DFT results

Yb4Sb2O (space group I4/mmm), on the lattice of Eu4Sb2O
functional: MACE-MPA-0 (machine-learned potential)
lowest zone-center optical phonon frequency (negative if imaginary): 45.69 cm^-1

Cd1 F6 Hf1 (space group No. 225)
functional: r2SCAN meta-GGA
static dielectric constant κ: 5.6

As1 Be2 Ca1 P1 (space group No. 107)
functional: r2SCAN meta-GGA
mean atomic volume: 16.6 Å^3/atom

Bi1 In1 (space group No. 129)
functional: LDA (VWN)
theoretical electronic band gap: 0.00 eV

CuGaAl (space group F-43m)
functional: mBEEF
ΔH_f: -0.21 eV per atom

As2SSe2 (space group R-3m)
functional: RPA@r²SCAN
ΔH_f: -0.11 eV per atom

Mg2AsP3 (space group C2)
functional: r2SCAN meta-GGA
mean atomic volume: 22.2 Å^3/atom

Cd1 S3 Te1 Zn3 (space group No. 8), -1.5% uniaxial strain along [100]
functional: revPBE0
lowest zone-center optical phonon frequency (negative if imaginary): 36.24 cm^-1

Al1 B3 N3 Sb1 (space group No. 8)
functional: AM05
density of states within about 0.2 eV of the Fermi energy: 0.112 states/eV per atom

Ag1 Hg2 In1 S4 (space group No. 121), +1% uniaxial strain along [001]
functional: DFT (PBEsol)
lowest zone-center optical phonon frequency (negative if imaginary): 30.32 cm^-1

Al2 Mg2 S3 Te2 (space group No. 164), -2.4% biaxial strain in the (0001) plane, other dimensions held
functional: HSE06+D3
lowest zone-center optical phonon frequency (negative if imaginary): 31.07 cm^-1

Ir1 K1 Se2 (space group No. 160)
functional: r2SCAN meta-GGA
lowest zone-center optical phonon frequency (negative if imaginary): 99.80 cm^-1
κ_l,avg (300 K): 7.467 W/m·K
lattice thermal conductivity perpendicular to the c axis at room temperature: 10.21 W/m·K
phonon thermal conductivity along the c-axis at room temperature: 1.971 W/m·K
Tr(κ_L)/3 at room temperature with zero isotopic mass variance: 7.601 W/m·K

B11 TiAg (space group P4/nmm), +1.6% uniaxial strain along [110]
functional: DFT (PBEsol)
density of states within about 0.2 eV of the Fermi energy: 0.438 states/eV per atom
⟨v_F⟩: 3.954 10⁵ m/s
strain energy: 1.049 meV atom⁻¹
uniaxial stress σ (positive in tension): 1.216 GPa

Ge1 O5 Y2 (space group No. 36), +1% biaxial strain in the (001) plane
functional: r2SCAN meta-GGA
lowest zone-center optical phonon frequency (negative if imaginary): 85.82 cm^-1
direction-averaged optical dielectric constant: 3.714
n_∞ (orientational average): 1.927
expt.: unstrained Ge1 O5 Y2 (phase not stated): refractive index = 1.848

Gd1 In2 N6 Sc3 (space group No. 156)
functional: PET-OMat-S (machine-learned potential)
mean atomic volume: 12.7 Å^3/atom

Bi2 Cl1 O4 Sm1 (space group No. 123)
functional: r2SCAN meta-GGA
remark: doubtful: the cell isn't fully relaxed
lowest zone-center optical phonon frequency (negative if imaginary): 57.15 cm^-1

Ag1 B1 C4 N4 (space group No. 215), +0.75% uniaxial strain along [111]
functional: r2SCAN meta-GGA
theoretical electronic band gap: 4.61 eV

Cs2 Pd2 Rb1 S4 Tl1 (space group No. 8)
functional: HSE06 hybrid DFT
theoretical minimum direct energy gap: 2.370 eV

Cd1 P4 Zn1 (space group No. 7)
functional: SevenNet-0 (machine-learned potential)
mean atomic volume: 22.0 Å^3/atom

Ag1 Ga3 Rh2 (space group No. 123)
functional: SevenNet-l3i5 (machine-learned potential)
remark: doubtful: it relaxed to a cell whose proportions differ from the given one's by over 8%; without LO-TO splitting
top zone-centre optical mode: 197 cm^-1

Mg1 Sr1 (space group No. 51)
functional: HSEsol
theoretical electronic band gap: 0.00 eV

Cd2 Mg1 S3 (space group No. 164), -1.5% biaxial strain in the (0001) plane, other dimensions held
functional: HSE06 hybrid DFT
theoretical electronic band gap: 1.89 eV

Al5 Co1 Ti1 (space group No. 123)
functional: SCAN
mean atomic volume: 14.9 Å^3/atom

O8 Pb1 Si1 Sn2 (space group No. 12)
functional: MGGAC
hole effective mass (harmonic mean over directions): 1.613 m₀